First-principles data

gaseous GaMe(NH3), name: ammine(methyl)gallium by G0W0@ωB97X-D3(BJ)//ωB97X-D3(BJ) (remark: not checked against measurements) => electron binding energy of occupied level 2, numbered downward from the highest with degenerate levels taken together 10.7 eV, electron binding energy of occupied level 3, numbered downward from the highest with degenerate levels taken together 13.0 eV, electron binding energy of occupied level 4, numbered downward from the highest with degenerate levels taken together 13.3 eV, electron binding energy of occupied level 5, numbered downward from the highest with degenerate levels taken together 17.5 eV, electron binding energy of occupied level 6, numbered downward from the highest with degenerate levels taken together 21.1 eV, electron binding energy of occupied level 7, numbered downward from the highest with degenerate levels taken together 24.7 eV
gaseous AlMeI2, name: diiodo(methyl)aluminium by G0W0@ωB97X-D3(BJ)//ωB97X-D3(BJ) (remark: not checked against measurements) => electron binding energy of occupied level 2, numbered downward from the highest with degenerate levels taken together 10.0 eV, electron binding energy of occupied level 3, numbered downward from the highest with degenerate levels taken together 10.1 eV, electron binding energy of occupied level 4, numbered downward from the highest with degenerate levels taken together 10.5 eV, electron binding energy of occupied level 5, numbered downward from the highest with degenerate levels taken together 11.3 eV, electron binding energy of occupied level 6, numbered downward from the highest with degenerate levels taken together 11.4 eV, electron binding energy of occupied level 7, numbered downward from the highest with degenerate levels taken together 13.9 eV
gaseous GaMe2(iPr), name: isopropyldimethylgallium by G0W0@ωB97X-D3(BJ)//ωB97X-D3(BJ) (remark: not checked against measurements) => electron binding energy of occupied level 2, numbered downward from the highest with degenerate levels taken together 9.8 eV, electron binding energy of occupied level 3, numbered downward from the highest with degenerate levels taken together 11.9 eV, electron binding energy of occupied level 4, numbered downward from the highest with degenerate levels taken together 12.0 eV, electron binding energy of occupied level 5, numbered downward from the highest with degenerate levels taken together 13.1 eV, electron binding energy of occupied level 6, numbered downward from the highest with degenerate levels taken together 13.5 eV, electron binding energy of occupied level 7, numbered downward from the highest with degenerate levels taken together 13.9 eV
gaseous TeH(CF3), name: hydrido(trifluoromethyl)tellurium by G0W0@ωB97X-D3(BJ)//ωB97X-D3(BJ) (remark: not checked against measurements) => electron binding energy of occupied level 2, numbered downward from the highest with degenerate levels taken together 11.9 eV, electron binding energy of occupied level 3, numbered downward from the highest with degenerate levels taken together 13.2 eV, electron binding energy of occupied level 4, numbered downward from the highest with degenerate levels taken together 15.3 eV, electron binding energy of occupied level 5, numbered downward from the highest with degenerate levels taken together 16.0 eV, electron binding energy of occupied level 6, numbered downward from the highest with degenerate levels taken together 17.0 eV, electron binding energy of occupied level 7, numbered downward from the highest with degenerate levels taken together 18.5 eV